Computed values

## silicon, sodium–gold defect pair (Na(i)–Au(Si)), charge +1, spin 1/2, about Cs symmetry, nucleus: Au with 4 Si at 2.42 to 2.49 Å and 1 Na at 2.68 Å, part of the defect, 2.42 Å from the atom with the most spin
DD-PBE0 on HSE06 geometries results
remark: transition-metal guests' couplings missed their lab check; the ground state is unsure
isotropic part of the ¹⁹⁷Au hyperfine tensor: -25.5 MHz
¹⁹⁷Au anisotropic hyperfine coupling b (A∥ = a + 2b): 15.8 MHz